DFT results

Cs3KAu2Bi2 in Pm by r2SCAN+rVV10 shifted to the HSE06 gap -> static refractive index n(0) 2.85, ε_inf 8.10, optical constant n at 589 nm 3.86, birefringence Δn at long wavelengths 0.564, Δn(589 nm) 1.595, direct absorption onset at α = 1 μm⁻¹ 1.63 eV
Zn2V3O8 in C2/m by r2SCAN+U -> elastic stiffness C11 214 GPa, elastic stiffness C12 94.0 GPa, elastic stiffness C13 118 GPa, elastic stiffness C22 272 GPa, elastic stiffness C23 121 GPa, elastic stiffness C33 301 GPa